Calculated properties

At the r2SCAN+rVV10 level, an I atom (bonded to H, and to Ru of the surface) of intact adsorbed HI on Ru(0001)-(2×2) with 0.25 ML of O in hcp sites (coverage 0.99 per nm²) (remark: at best metastable, as a reacted form is lower) shows a length of the I–H bond of 1.64 angstrom, an I(adsorbate)-Ru(surface) bond distance of 2.72 angstrom and a vertical position with respect to the top non-H surface atom prior to adsorption of 1.5 angstrom.